We ran r²SCAN+rVV10 on F8 Nb1 Rh1 (P-1) and found that its density is 4.67 g/cm³, its energy above competing phases is 44 meV/atom and its cohesive energy is 4.67 eV/atom.
We ran r²SCAN+U on CuO (Cccm) and found that its energy of formation is -0.7 eV per atom. When CuO (tenorite, C2/c) is measured, the formation enthalpy is -157.3 kJ/mol, or -0.8152 eV/atom (298 K).
When Mn3FeGe3 (C2/m) is calculated with r²SCAN, the energy of formation is -0.1 eV per atom.
When As1 B4 Ba3 C4 Fe2 P1 (Aea2) is calculated with r²SCAN, the energy of formation is -0.5 eV per atom.
When Al5 Mn3 Y4 (P-6m2) is calculated with r²SCAN, the volume is 20 Å³ per atom.
We ran r²SCAN+rVV10 on O5 Sc2 Sn1 (P-1) and found that its volume is 12 Å³ per atom.
When B4 O8 Ti1 (Pnma) is calculated with HSE06, the energy of formation is -2.6 eV per atom.
When Rh1 Sb4 Sn1 Zr10 (I422) is calculated with r²SCAN, the net moment is 0.0 μB per atom.
When Au1 Mn1 Nb1 Si1 Sn1 (P21/m) is calculated with r²SCAN, the density is 9.41 g/cm³, the energy above competing phases is 183 meV/atom, the cohesive energy is 4.44 eV/atom and the states at Fermi level is 0.48 per eV per atom.
We ran r²SCAN on Co1 Hf1 V2 (R-3m) (remark: the magnetic order is undecided) and found that its largest atomic moment is 1.40 μB, its magnetisation is 0.13 T, its size of the spin polarisation at Fermi level is 11 % and its lead of parallel spins over the best other order is -10 meV per magnetic atom.
When Ba1 Be1 O4 Si1 (P63) is calculated with r²SCAN+rVV10, the volume is 13 Å³ per atom.
When Sc2 Te3 (Fddd) is calculated with r²SCAN, the bulk modulus is 39 GPa.
We ran r²SCAN+rVV10 on Hf1 O6 Ru1 Zn1 (P-421m) and found that its density is 7.14 g/cm³, its energy above competing phases is 97 meV/atom, its cohesive energy is 5.57 eV/atom and its states at Fermi level is 0.18 per eV per atom.
We ran r²SCAN on Mg2Ga2O3 (P-3m1) and found that its density is 4.73 g/cm³, its energy above competing phases is 79 meV/atom, its cohesive energy is 4.65 eV/atom and its states at Fermi level is 0.07 per eV per atom.
When Ag1 F5 O1 W1 (C2/c) is calculated with r²SCAN, the volume is 15 Å³ per atom.
We ran r²SCAN on Co5 In11 Ni2 (F222) (remark: the magnetic order is undecided) and found that its largest atomic moment is 1.75 μB, its magnetisation is 0.23 T, its size of the spin polarisation at Fermi level is 15 % and its lead of parallel spins over the best other order is 1 meV per magnetic atom.